First-principles data

Compound & Space group & System & Theory & Remark & Result \\
\hline
bare Cu(111) & - & reaction TiBr4 → TiBr3* + Br*, 0.88 nm² cell & r²SCAN+rVV10 & not checked against measurements & reaction energy before product desorption, relative to the separated reactants -1.98 eV \\
GaEt3 adsorbed on bare CoSi2(111), ending in a Si-Co-Si trilayer & - & molecular adsorbate, areal density 0.91 nm⁻² & r²SCAN+rVV10 & at best metastable, as a reacted form is lower in r2SCAN+rVV10 & net QTAIM charge of the adsorbate -0.10 e; adsorption-induced work function change -0.10 eV \\
gas-phase reaction WCl4 + H2 → WHCl3 + HCl & - & - & ωB97M-V//PBE0-D3(BJ) & not checked against measurements; oxidative addition wasn't searched & ΔH‡ (298 K), one step, relative to separated reactants 120.9 kJ/mol; ΔG^‡ at 298 K, 1 bar for one step, referenced to isolated reactants 151 kJ/mol; ΔG^‡ at 500 K, 1 bar for one step, referenced to isolated reactants 171 kJ/mol; ΔG^‡ at 700 K, 1 bar for one step, referenced to isolated reactants 191 kJ/mol \\
free-standing (100) slab of tetragonal (P42/nmc) ZrO2 with 8 cation layers & - & orientation given for a 3.6 × 3.6 × 5.2 Å bulk cell, each surface carrying 5 adsorbed H2O per 37 Å² & r²SCAN+rVV10 & not checked against measurements & avg. bond length of surface O (CN = 3) 2.10 Å; average q_Bader of surface O bound to 3 cations -1.30 e; mean surface M–(μ_1-OH) distance 2.11 Å; average Bader charge on surface OH species coordinated to 1 metal atom -0.68 e; average metal–OH bond length of surface μ_2-OH 2.16 Å; average Bader charge on surface OH groups coordinated to 2 metal atoms -0.70 e \\
rutile TiO2 & P42/mnm & interstitial H, charge 0, spin 1/2, about C1 symmetry, nucleus: Ti with 6 O at 1.91 to 2.00 Å, 3.5 Å from the atom with the most spin & DD-PBE0 on HSE06 geometries & not checked against measurements; the sign means little, as η is near 1 & C_Q(⁴⁷Ti) -12.2 MHz \\
the first transition state in the aqueous cleavage of the Al-O bond of Al(OH)2(H2O)-OSi(OH)3 (a cluster model of a silicate of Al) by HF2⁻ & - & 3 further explicit waters, etchant at 1 mol/L, a path on which the metal first binds the new group; at this point: Al-F forms and H transfer & B3LYP-D4/C-PCM & - & aluminum–oxygen separation along the bond to the leaving group 1.729 Å; imaginary-mode frequency ν_i (magnitude) 81 cm-1; Al-F distance (forming bond) 2.635 Å; attack angle relative to the bond to the leaving group 81 degrees \\
amorphous SiO2 with 4.1 OH groups/nm² & - & C atom (in a molecule with no bond to the surface; bonded to 3 H and Hf; C-Hf 2.24 Å) of intact adsorbed HfCp2Me2, adsorbate coverage of 0.69 per nm² & HSE06 ΔSCF on r²SCAN+rVV10 geometries & not checked against measurements; one small patch, and a learned potential made the glass; the surface is metastable, as it has a lower form & core-level C 1s binding-energy shift (relative to C bonded to 3 H and Hf in gaseous HfCp2Me2) -0.48 eV \\
antimony cluster (n = 4) on a bare TiN(100) substrate & - & lowest-energy non-flat-lying structure & r²SCAN+rVV10 & - & shortest Sb-Sb bond length in the cluster 2.81 Å; min. distance to a surface nitrogen atom 2.85 Å; total Bader charge of the cluster -0.86 e; cluster-projected net spin moment, Hirshfeld scheme 0.0 μ_B; adhesion energy relative to the free cluster frozen in its supported geometry (positive = bound) 3.51 eV \\
carbon & #227 & boron replacing carbon at the Shockley partial of 90° character, Burgers vector 1/6⟨112⟩, line along ⟨110⟩, glide plane (111), core structure: glide set, with the double-period reconstruction, one defect per 10.1 Å of line & DFT-r2SCAN & this method missed its lab check in Si & binding energy to the dislocation (positive = attractive) at a Fermi level 0.01 eV above the VBM 0.97 eV; binding energy to the dislocation (positive = attractive) at a Fermi level 3.88 eV above the VBM 0.89 eV \\
RuO4(g) + 8 N2H4(g) → Ru(s) + 12 H2(g) + 8 N2(g) + 4 H2O(g) & - & - & r²SCAN+rVV10//rev-vdW-DF2 & this method missed its lab check, putting depositions too far uphill & reaction energy (electronic) -7.67 eV; Gibbs free energy change at 200 °C for gaseous reactants and products each at 1 bar -20.05 eV; Gibbs free energy change at 300 °C for gaseous reactants and products each at 1 bar -21.98 eV; Gibbs free energy change at 400 °C for gaseous reactants and products each at 1 bar -23.95 eV \\
the gas-phase dissociation IrS3⁻ → IrS2⁻ + S & - & - & ωB97M-V//ωB97X-D3(BJ) & not checked against measurements & E_diss at 0 K 3.80 eV \\
MoOCl4* dissociation into MoOCl3* and Cl* on the Si-terminated (112) surface of tetragonal MoSi2 with 12.1 preadsorbed O atoms per nm² & - & simulation cell of 1.24 nm² in the surface plane & rev-vdW-DF2 & this method missed its lab check on clean surfaces' barriers; the surface itself rearranges; an adsorbed state may be short-lived; it may split as it lands; the layer has a lower arrangement that the search missed; may include a further rebuilding of the surface; the top lies below the separated reactants or products & intrinsic activation energy of the surface step, from the adsorbed reactant 0.22 eV \\
MoO2Cl2 adsorbed on bare cubic TaN(100), distorted & - & coverage 0.65 per nm², intact & r²SCAN+rVV10 & the thin slab distorts; the surface is metastable, as it has a lower form & shortest bond from adsorbate Cl to surface Ta 2.51 Å; shortest bond from adsorbate Mo to surface N 2.13 Å; shortest bond from adsorbate O to surface Ta 1.90 Å; maximum adsorption-induced Mo–Cl bond length change 0.331 Å; maximum adsorption-induced Mo–O bond length change 0.275 Å \\
BuNH2 adsorbed on amorphous HfO2 with 6.7 OH per nm² & - & coverage 0.84 per nm², intact & r²SCAN+rVV10 & not checked against measurements; one small patch, and a learned potential made the glass & E_ads (negative for stable adsorption) -1.51 eV \\
two-atom system of uncharged Ba and W in free space & - & lowest state found, positive when the dipole vector (− to +) points toward W & scalar-relativistic r²SCAN & - & dipole moment at R = 1.5 Å -0.82 D; dipole moment at R = 1.6 Å -0.94 D; dipole moment at R = 1.8 Å -1.77 D; dipole moment at R = 2 Å -3.31 D; dipole moment at R = 2.2 Å -6.00 D; dipole moment at R = 2.4 Å -6.44 D \\
short-circuited WN(0001)/Al0.67Sc0.33N(0001)/WN(0001) capacitor with a wurtzite film and W-terminated electrodes & - & abrupt-interface single-domain slab with 8 cation planes, minority cations forming ordered zigzag chains, film lattice imposed in plane on NiAs-type WN & r²SCAN+rVV10 & not checked against measurements & lower principal misfit strain in the electrode fitted to the film (+ tensile, − compressive) -0.3 %; higher principal epitaxial strain of the electrode on the film (tensile positive) 0.2 % \\
GaAs (space group F-43m) doped with 8.1×10²⁰ cm⁻³ Zn occupying 3.7% of the Ga sublattice & - & neutral dopants arranged periodically, fixed undoped r2SCAN cell, without spin-orbit interaction & TASK on r²SCAN geometries & not checked against measurements & E_F depth below E_V (undoped host in the RBA, same hole density p) 0.263 eV; Fermi-level density of states N(E_F) for the same number of holes in rigid host bands 4.9e+21 per eV per cm³ \\
reaction Rh(Me-amd)(CO)2* → Rh(CH3NC(CH2)NCH3)(CO)2* + H* on Si-terminated MnP-type RhSi(011) (axes b < a < c) & - & Me-amd: N,N'-dimethylacetamidinate & RPBE//rev-vdW-DF2 & this method puts whole depositions too far uphill & ΔE of reaction with adsorbates at infinite separation 0.36 eV \\
Mo(N(CH3)2)2(NH3) adsorbed on Mo/N-terminated β-Mo2N(001) & - & - & rev-vdW-DF2 & - & net atoms-in-molecules (AIM) charge of the adsorbate -0.26 e; ΔΦ_ads at an area of 1.08 nm² per adsorbate -1.43 eV; upper end of the adsorbate's harmonic vibrational spectrum 3434 cm-1 \\
4H-silicon carbide & - & Ag substitutional on Si, hexagonal Si site, spin moment 2 μB in charge state -1 and 1 μB in charge state -2 & DFT-HSE06 & the spin is unsure; such energies were too low in their lab check & vertical emission energy for radiative electron capture at charge state -1 0.86 eV; vertical photoionisation energy for electron release from charge state -2 1.39 eV; classical (Franck-Condon) emission energy for radiative hole capture at charge -2 1.75 eV; vertical photoionisation energy for hole release from charge state -1 2.28 eV \\
NiAl(110) (CsCl prototype) with randomly placed, subsequently annealed Cl atoms at an areal density of 4.3 per nm² & - & mean over 2 configurations, 93 Å² surface unit cell & r²SCAN + Boltzmann transport & this method missed its lab check on pure metals & complement of the specularity parameter, 1 - p (0 for specular scattering) 0.636; one surface's contribution to (ρ − ρ_0)d in a thick film, averaged over all current directions 8.81 μΩ cm nm; (ρ_film − ρ_0)·t/2 for a thick film with two identical surfaces, j ∥ [001] 7.03 μΩ cm nm; (ρ_film − ρ_0)·t/2 for a thick film with two identical surfaces, j ∥ [1-10] 10.58 μΩ cm nm \\
Sc2Al & #194 & - & r²SCAN+rVV10//rev-vdW-DF2 & not checked against measurements; counts from a magnetic state of an element, which rev-vdW-DF2 finds nonmagnetic & formation free energy at 200 °C including harmonic vibrational contributions -0.386 eV/atom; formation free energy at 300 °C including harmonic vibrational contributions -0.385 eV/atom; formation free energy at 400 °C including harmonic vibrational contributions -0.383 eV/atom \\
clean Co(0001) & - & surface Co atom (bonded to 9 Co, and to Cl and Mo of the adsorbate; 0.1 Å above the adsorbate-free surface's top heavy atom) beside reacted MoO2Cl2 (split into ClMoO2 (on Co) and Cl (on Co)), adsorbate coverage of 1.19 per nm² & r²SCAN+rVV10 & other products may be lower & min. Co-Co bond distance 2.44 Å; longest Co–Co bond 2.50 Å; Co–Cl bond length to the adsorbate 2.50 Å; Co–Mo bond length to the adsorbate 3.05 Å \\
vacuum-separated Hf0.5Zr0.5O2 (011) slab containing 8 cation planes and constructed from the non-centrosymmetric orthorhombic structure (space group Pca2_1) & - & polar axis c, Hf and Zr in alternate planes, at -1.5% biaxial strain, with 1 × (OH⁻ added on the positive face and H⁺ added on the negative face) per 36 Å² cell & r²SCAN on r²SCAN+rVV10 geometries & not checked against measurements; rough, as the bare film leaves this phase & H2O uptake energy of the bare film, normalised to the number of charge pairs placed on its faces (negative if favourable) -0.908 eV \\
amorphous In-Ga-Zn oxide (In:Ga:Zn = 1:2:1) & - & Ga atom (with a share of the trapped electrons; neighbours O at 1.84, 1.86 and 1.99 Å; nearest metal Ga at 2.47 Å; 1.64 Å from the defect) at an O vacancy (charge 0; the missing O was bonded to 3 Ga; nearest metals Ga at 1.6 Å, Ga at 1.6 Å, Ga at 2.4 Å, Ga at 3.2 Å and Zn at 3.4 Å) & DFT-r2SCAN & a learned potential made the glass & increase in s-electron count within the atomic sphere relative to the same atom without the defect 0.08 \\
Si(CH3)3 on the (111) surface of iridium & - & - & rev-vdW-DF2 & - & shortest Si–Ir bond length between adsorbate and surface 2.44 Å; internal C-Si bond length of the adsorbate 1.89 Å \\
gaseous RuF(OH)⁻ & - & quartet, anion of: fluoro(hydroxo)ruthenium & ωB97X-D3(BJ) & - & harmonic frequency 1 of 6 (lowest to highest) 133 cm-1; harmonic frequency 2 of 6 (lowest to highest) 142 cm-1; harmonic frequency 3 of 6 (lowest to highest) 493 cm-1; harmonic frequency 4 of 6 (lowest to highest) 563 cm-1; harmonic frequency 5 of 6 (lowest to highest) 588 cm-1; harmonic frequency 6 of 6 (lowest to highest) 3876 cm-1 \\
two-atom system of uncharged C and Ni in free space & - & lowest-energy electronic state found & scalar-relativistic r²SCAN & - & highest occupied one-electron energy level at an internuclear separation of 0.8 Å -4.04 eV; highest occupied one-electron energy level at an internuclear separation of 0.9 Å -4.12 eV; highest occupied one-electron energy level at an internuclear separation of 1 Å -4.22 eV; highest occupied one-electron energy level at an internuclear separation of 1.1 Å -4.32 eV; highest occupied one-electron energy level at an internuclear separation of 1.2 Å -4.99 eV; highest occupied one-electron energy level at an internuclear separation of 1.3 Å -5.13 eV \\
interstitial O at the Si-terminated CoSi2(111)/N-terminated WC-type TaN(0001) coincidence interface & - & Γ = 1/0.86 atoms/nm², 7:12 interface supercell, twisted by 10.9°, TaN lattice strained -2.2% and -2.2% & RPBE & the same calculation in r2SCAN missed its lab check; an idealized interface, with no sites tried inside the TaN; a lower structure may exist; the clean interface may be only metastable; the fracture surfaces are metastable; a lower, rearranged form isn't counted; the conductor would break within itself first & solute-induced change in the work of separation per solute atom in the Rice-Wang model, solute on the TaN side after fracture (negative = embrittling) -1.25 eV \\
the aqueous cleavage of the Si-O bond of SiH3-OH by HF with H3O⁺ & - & 3 further explicit waters, etchant at 1 mol/L, its parts already together, associative path & ωB97M-V/SMD//B3LYP-D4 & this method missed its lab check & electronic energy of the reactant complex relative to the isolated reactants -32.5 kJ/mol; electronic energy of the first transition structure (Si–F formation accompanied by 3 H transfers) measured from the reactants at infinite separation -5.3 kJ/mol; electronic energy of the intermediate (IM, adduct) relative to the separated-reactant asymptote -56.1 kJ/mol; ΔE(TS2, Si–O cleavage + H transfer) vs. separated reactants -42.1 kJ/mol; electronic energy of the post-reaction complex with respect to the separated reactants -55.0 kJ/mol \\
rocksalt magnesia & - & interstitial Fe atom, charge state +2, 4 unpaired electrons, free-carrier scattering neglected, defect concentration 1 × 10²⁰ cm⁻³ & r²SCAN + T-matrix and Boltzmann transport & this method missed its lab check on dopants that give free carriers; the defect's scattering is probably a little low; leaves out scattering by the defect's spin or reorientation; rough, as an atom is too loosely held to be harmonic & average rate of phonon scattering by defects at 2 THz 170 ns⁻¹; average rate of phonon scattering by defects at 3 THz 170 ns⁻¹; average rate of phonon scattering by defects at 4 THz 270 ns⁻¹; average rate of phonon scattering by defects at 6 THz 240 ns⁻¹; average rate of phonon scattering by defects at 8 THz 240 ns⁻¹; average rate of phonon scattering by defects at 12 THz 290 ns⁻¹ \\
Sm-doped monoclinic Hf0.5Zr0.5O2 (P21/c) with Sm on 12.5% of cation sites and charge-compensating vacancies on 3.12% of O sites & - & fully relaxed, single Hf14Zr14Sm4O62 SQS & DFT-HSE06 & - & mean static dielectric constant at fixed strain 18.4; minimum principal static dielectric constant (clamped, constant strain) 16.0; intermediate principal static dielectric constant (strain-clamped) 18.8; largest eigenvalue of the static dielectric tensor at fixed strain 20.4 \\